When La5SiTe4 in I4/m is calculated with r²SCAN+SOC, the density of states within about 0.2 eV of the Fermi level is 0.556 states/eV per atom.

We ran DFT-PBEsol on the (110) surface of Ta8Ir in I4/mmm (6.8 Å film) and found that its density of states within about 0.2 eV of the Fermi level is 0.936 states/eV per atom.

We ran DFT-PBEsol on TaNbNi (100) in Fddd (6.3 Å slab) and found that its density of states within about 0.2 eV of the Fermi level is 1.206 states/eV per atom.

When TaNbMo2 (110) in P4/mmm (6.8 Å slab) is calculated with DFT (LDA), the density of states within about 0.2 eV of the Fermi level is 1.188 states/eV per atom.

We ran r²SCAN+SOC on Hf4AlC2Te (11-20) in P-6m2 (8.4 Å slab) and found that its density of states within about 0.2 eV of the Fermi level is 0.525 states/eV per atom.

We ran DFT-PBEsol on FePt4Pd (101) in P4/mmm (10.6 Å slab) and found that its density of states within about 0.2 eV of the Fermi level is 1.299 states/eV per atom, its spin polarisation near the Fermi level is 4.30 % and its largest spin moment on one atom is 3.133 μB.

We ran DFT-PBEsol on Ti5MnRh4 in P4/mmm and found that its density of states within about 0.2 eV of the Fermi level is 0.749 states/eV per atom, its shear modulus (Hill average) is 65.79 GPa, its Young's modulus (Hill average) is 178.4 GPa, its elastic constant C11 is 320.8 GPa, its elastic constant C12 is 129.1 GPa and its elastic constant C13 is 165.8 GPa.

We ran DFT-r2SCAN on a (100) film of RuRh4Pt4 (about 8 Å thick (on the ordered crystal's own axes), with Ni for the outermost Pt) and found that its density of states within about 0.2 eV of the Fermi level is 1.473 states/eV per atom.

When a (100)-cut slab of HfTi2Al2 (slab thickness of about 7 Å, indexed in the ordered cell, Al atoms nearest the surface replaced with Mg) is calculated with DFT-HSE06 (remark: doubtful), the density of states within about 0.2 eV of the Fermi level is 0.573 states/eV per atom.

We ran DFT-HSE06 on YCo4Sn6 (100) in I-42m (9.9 Å slab) and found that its density of states within about 0.2 eV of the Fermi level is 0.246 states/eV per atom, its spin polarisation near the Fermi level is 31.64 % and its largest spin moment on one atom is 1.868 μB.

When Rh2Pt in P-3m1 is calculated with TM, the density of states within about 0.2 eV of the Fermi level is 1.565 states/eV per atom and the mean Fermi velocity is 4.167 10⁵ m/s.

We ran DFT-HSE06 on ZrPtSi in P63mc and found that its density of states within about 0.2 eV of the Fermi level is 0.184 states/eV per atom.

We ran DFT-PBEsol on Nb2RuCo3 (10-10) in P6_3/mmc (12.4 Å slab) and found that its density of states within about 0.2 eV of the Fermi level is 1.339 states/eV per atom, its spin polarisation near the Fermi level is 0.19 % and its largest spin moment on one atom is 0.253 μB.

We ran DFT-PBEsol on a (010)-cut slab of Sc2NiAs (slab thickness of about 9 Å, indexed in the ordered cell, Ni atoms nearest the surface replaced with Pt) and found that its density of states within about 0.2 eV of the Fermi level is 0.792 states/eV per atom, its spin polarisation near the Fermi level is 9.81 % and its largest spin moment on one atom is 0.183 μB.

We ran DFT-PBEsol on a (001)-cut slab of ThC (~8 Å thick) and found that its density of states within about 0.2 eV of the Fermi level is 0.467 states/eV per atom.

We ran BEEF-vdW on ZrNi2Cu in I4/mmm and found that its density of states within about 0.2 eV of the Fermi level is 0.434 states/eV per atom and its mean Fermi velocity is 4.284 10⁵ m/s.